Computed values

compound; symmetry; system; method; remark; result
VTeSe4; C2/m; 2D sheet, 4-layer-thick film; r2SCAN+D3(BJ); -; "mean density of states in a window of roughly ±0.2 eV centred on EF 0.218 states/eV per atom; spin polarization near the Fermi level 51.32 %; largest local spin magnetic moment μ_spin 1.548 μ_B"
Mg3PdIn; C2/m; (001) surface, film thickness 8.7 Å; DFT (r2SCAN); doubtful; mean density of states in a window of roughly ±0.2 eV centred on EF 0.538 states/eV per atom
Ba6Pt2Au; P-31m; (10-10) surface, film thickness 20.5 Å; DFT (r2SCAN); -; mean density of states in a window of roughly ±0.2 eV centred on EF 0.701 states/eV per atom
VNiGe; P21/m; (110) surface, 11.3 Å film; DFT (PBEsol); -; mean density of states in a window of roughly ±0.2 eV centred on EF 0.871 states/eV per atom